Computed values

Crystal & Space group & Method & Result \\
\hline
Hf$_{6}$MnSi$_{2}$ & P$\bar{6}$2m & r2SCAN+SOC & magnetic anisotropy energy density -1.06 MJ/m³; magnetocrystalline energy -1.1 meV per magnetic atom \\
TaNbAu & P21/m & r2SCAN meta-GGA & principal EFG component V$_{zz}$ at the Au site 6.76 ×10²¹ V/m²; EFG asymmetry parameter η at the Au site 0.22; absolute value of eQV_zz/h at the gold nucleus 89.3 MHz; highest NQR transition frequency for Au 45.0 MHz \\